At the MACE-MPA-0 (machine-learned potential) level, PbSrZr2O6 (Amm2) shows a lowest zone-center optical phonon frequency (negative if imaginary) of -48.64 cm-1.